First-principles data

Crystal & Space group & Method & Remark & Formation energy referenced to the P4/mmm phases of RhPt₅ and IrPt₅ [meV/atom] \\
\hline
Pt₁₀RhIr & I4/mmm, no. 139 & WC & doubtful: it includes the strain energy of another functional's geometry & -2.712 \\